Simulation summary

According to r²SCAN+rVV10 on r²SCAN geometries, an extra Cu atom in amorphous Y2Si2O7 (charge +2, Fermi level at mid-gap, mean over cells' lowest sites) (remark: not checked against measurements; a learned potential made the glass; the glass settled further in some cells) has a solution energy with respect to elemental bulk Cu of 2.01 eV and an incorporation energy relative to an isolated Cu atom of -2.12 eV.

According to PBEsol on r²SCAN geometries, copper incorporated on the nitrogen sublattice (Cu_N) in Ta2N (tantalum heminitride) (P-31m) (lowest-energy inequivalent site) (remark: not checked against measurements) has a defect formation energy of dissolved Cu, chemical potentials set by bulk Cu and N2 of 6.51 eV.

According to PBEsol on r²SCAN geometries, an La atom inserted into amorphous Ta2O5 (q = +3, midgap Fermi level, mean over the most stable site in each supercell) (remark: not checked against measurements; a learned potential made the glass; the glass settled further in some cells) has a solution energy with respect to elemental bulk La of -7.22 eV and an incorporation energy relative to an isolated La atom of -11.96 eV.

According to DD-PBE0 on r²SCAN geometries, an extra Mg atom in amorphous SiO2 with one OH group per six Si (q = +2, midgap Fermi level, mean over the most stable site in each supercell) (remark: not checked against measurements; the glass is a bond-switching model) has an incorporation energy relative to an isolated Mg atom of -3.92 eV.